We ran r2SCAN on the (001) surface of Ti2VWC4 (space group I-4m2) and found that its surface energy σ is 1.47 J/m^2.

We ran Boltzmann equation in PET-MAD, on a structure that the potential relaxed and DFT didn't on monoclinic AuSbTe (space group C2/c) (temperature: 300) and found that its proportion of lattice thermal conductivity due to interband phonon tunnelling at 300 K (Boltzmann transport, machine-learned interatomic potential) is 5.02 %, its 4ph share of the total scattering rate of heat-carrying phonons at 300 K (phonon BTE with an ML potential) is 16.0 %, its MFP below which phonons contribute 50% of κ_lat at 300 K (ML potential, BTE) is 22.4 nm, its κ_lat (a axis, 300 K, MLIP-BTE) is 1.70 W/m·K, its lattice thermal conductivity κ_b at 300 K from BTE calculations with an ML potential is 0.65 W/m·K and its lattice contribution to the c-axis thermal conductivity at 300 K from Boltzmann transport theory with a machine learning potential (MLP) is 1.84 W/m·K.

We ran r2SCAN on orthorhombic BaTiTa3Nb4O14 (space group Pmc2_1) and found that its largest atom-resolved magnetic moment is 0.27 Bohr magnetons, its J_s is 0.00 T and its E(lowest non-FM order) − E(FM) is -8 meV per magnetic atom.

When trigonal Bi2Ti2O7 (space group P3_1) is calculated with r²SCANh, the formation energy from the elements is -2.41 eV per atom.

When hexagonal GaO (space group P6_3/mmc) is calculated with r2SCAN, the modulus of rigidity is 45 GPa and the E is 112 GPa.

We ran HSE06 on tetragonal Ag2CuTaTe4 (space group P-42m) and found that its theoretical VBM–CBM gap is 1.82 eV.

When orthorhombic SrNiO2 (space group Cmcm) is calculated with r2SCAN, the magnetic moment is 0.00 μ_B/atom.

We ran HSE06 on PrFeO4 (space group Cmc21) (remark: 4f levels left out) and found that its theoretical smallest valence-to-conduction band separation at the same k-point is 0.52 eV.

We ran PBEsol on Na5Ca2N (space group R-3m) and found that its bulk resistivity at room temperature is 5.9 uOhm cm.

When orthorhombic CaAlSiO3N (space group Pnma) is calculated with r2SCAN, the D_calc is 4.01 g cm⁻³, the energy above the lowest-energy combination of other phases is 281 meV per atom and the E_coh is 5.92 eV per atom.

We ran HSE06 on tetragonal MgGa2GeSb4 (space group I-4) (remark: without spin-orbit coupling) and found that its theoretical VBM–CBM gap is 0.24 eV.

When tetragonal ordered Mg0.5Zn0.5Te (space group I-42d) (wavelength: 455, thickness: 2000, diameter: 80, bias: 5, gap: HSE06, bands: semilocal) is calculated with HSE06, with r²SCAN's spin-orbit correction, the theoretical bandgap of the photodiode absorber is 2.54 eV.